Computed values

rev-vdW-DF2 predicts that an ordered monolayer of the alkyne C8H6 (R-C≡CH → RCC* + ½ H2, R = phenyl) on bare Ni(111) surface (3.85 molecules/nm², 2 per cell) (remark: not checked against measurements; uncertain by about 0.2 μB) has a spin moment change Δm_s of the FM slab on coating of -1.5 μB per molecule.
RPBE on r2SCAN geometries gives Be interstitial in a-Mo2C (largest interstitial voids as initial sites, relaxed, arithmetic mean over sites) (remark: the same calculation in r2SCAN missed its lab check; a learned potential made the glass; single hops understate the barrier to diffusion) a min E_m (single hop) of 1.32 eV and an E_sol at the TS of the minimum-barrier hop (vs. bulk Be) of 1.15 eV.